1. Sc2TeSe2 (Immm): HSE06 valence band complexity factor N_v*K* from HSE06 1.1, m_h* in the lightest direction (HSE06) 0.16 m_0, largest principal hole effective mass (HSE06) 0.51 m_0, minimum vertical separation between the two highest valence bands near the VBM (HSE06) 0.20 eV, assured valence-band Fermi surface complexity factor N_v*K* from HSE06 1.1, assured hole density-of-states effective mass (HSE06) 0.30 m_0
2. sulvanite copper niobium sulfide: HSE06 valence band complexity factor N_v*K* from HSE06 1.5, m_h* in the lightest direction (HSE06) 0.95 m_0, largest principal hole effective mass (HSE06) 0.95 m_0, minimum vertical separation between the two highest valence bands near the VBM (HSE06) 0.03 eV, assured valence-band Fermi surface complexity factor N_v*K* from HSE06 1.5, assured hole density-of-states effective mass (HSE06) 1.25 m_0
3. tetragonal Cu2AlBTe4 (I-4): HSE06 valence band complexity factor N_v*K* from HSE06 1.0, m_h* in the lightest direction (HSE06) 0.38 m_0, largest principal hole effective mass (HSE06) 0.48 m_0, minimum vertical separation between the two highest valence bands near the VBM (HSE06) 0.01 eV, assured valence-band Fermi surface complexity factor N_v*K* from HSE06 1.0, assured hole density-of-states effective mass (HSE06) 0.45 m_0
4. tetragonal BeSnP2 (I-42d): HSE06 valence band complexity factor N_v*K* from HSE06 1.2, m_h* in the lightest direction (HSE06) 0.39 m_0, largest principal hole effective mass (HSE06) 0.44 m_0, minimum vertical separation between the two highest valence bands near the VBM (HSE06) 0.06 eV, assured valence-band Fermi surface complexity factor N_v*K* from HSE06 1.2, assured hole density-of-states effective mass (HSE06) 0.45 m_0
5. Cu2InGaTe4 (I-4): HSE06 valence band complexity factor N_v*K* from HSE06 1.7, m_h* in the lightest direction (HSE06) 0.42 m_0, largest principal hole effective mass (HSE06) 0.43 m_0, minimum vertical separation between the two highest valence bands near the VBM (HSE06) 0.01 eV, assured valence-band Fermi surface complexity factor N_v*K* from HSE06 1.7, assured hole density-of-states effective mass (HSE06) 0.60 m_0
6. tetragonal BeGeAs2 (I-42d): HSE06 valence band complexity factor N_v*K* from HSE06 1.3, m_h* in the lightest direction (HSE06) 0.34 m_0, largest principal hole effective mass (HSE06) 0.37 m_0, minimum vertical separation between the two highest valence bands near the VBM (HSE06) 0.03 eV, assured valence-band Fermi surface complexity factor N_v*K* from HSE06 1.3, assured hole density-of-states effective mass (HSE06) 0.41 m_0
7. orthorhombic Ba2SnTe5 (Pnma): HSE06 valence band complexity factor N_v*K* from HSE06 3.1, m_h* in the lightest direction (HSE06) 0.36 m_0, minimum vertical separation between the two highest valence bands near the VBM (HSE06) 0.00 eV, assured valence-band Fermi surface complexity factor N_v*K* from HSE06 3.1, assured hole density-of-states effective mass (HSE06) 1.17 m_0
8. chalcopyrite AgGaSe2 (I-42d): HSE06 valence band complexity factor N_v*K* from HSE06 1.1, m_h* in the lightest direction (HSE06) 0.34 m_0, largest principal hole effective mass (HSE06) 0.75 m_0, minimum vertical separation between the two highest valence bands near the VBM (HSE06) 0.16 eV, assured valence-band Fermi surface complexity factor N_v*K* from HSE06 1.1, assured hole density-of-states effective mass (HSE06) 0.58 m_0
9. orthorhombic BiGaTe (Pnma): HSE06 valence band complexity factor N_v*K* from HSE06 3.6, m_h* in the lightest direction (HSE06) 0.12 m_0, largest principal hole effective mass (HSE06) 0.96 m_0, minimum vertical separation between the two highest valence bands near the VBM (HSE06) 0.09 eV, assured valence-band Fermi surface complexity factor N_v*K* from HSE06 3.6, assured hole density-of-states effective mass (HSE06) 0.65 m_0
10. tetragonal Ag2MgGeTe4 (I-42m): HSE06 valence band complexity factor N_v*K* from HSE06 0.7, m_h* in the lightest direction (HSE06) 0.42 m_0, largest principal hole effective mass (HSE06) 0.60 m_0, minimum vertical separation between the two highest valence bands near the VBM (HSE06) 0.11 eV, assured valence-band Fermi surface complexity factor N_v*K* from HSE06 0.7, assured hole density-of-states effective mass (HSE06) 0.36 m_0
11. rhombohedral Th3AsN3 (R3m): HSE06 valence band complexity factor N_v*K* from HSE06 1.2, m_h* in the lightest direction (HSE06) 0.46 m_0, largest principal hole effective mass (HSE06) 2.56 m_0, minimum vertical separation between the two highest valence bands near the VBM (HSE06) 0.22 eV, assured valence-band Fermi surface complexity factor N_v*K* from HSE06 1.2, assured hole density-of-states effective mass (HSE06) 0.72 m_0
12. In4Sb3P (Pmm2): HSE06 valence band complexity factor N_v*K* from HSE06 0.9, m_h* in the lightest direction (HSE06) 0.08 m_0, largest principal hole effective mass (HSE06) 0.82 m_0, minimum vertical separation between the two highest valence bands near the VBM (HSE06) 0.13 eV, assured valence-band Fermi surface complexity factor N_v*K* from HSE06 0.9, assured hole density-of-states effective mass (HSE06) 0.18 m_0